Simulation summary

According to r2SCAN+rVV10, monoclinic PbBiO₂(NO₃) [Cm] has an electron occupation of the 6p subshell per bismuth atom of 1.4, a centre of gravity of the occupied Bi 6p states with respect to the top of the valence band of -3.39 eV, an electron occupation of the 2p subshell per nitrogen atom of 1.8, a centre of gravity of the occupied N 2p states with respect to the top of the valence band of -8.81 eV, an electron occupation of the 2p subshell per oxygen atom of 4.7 and a centre of gravity of the occupied O 2p states with respect to the top of the valence band of -3.45 eV.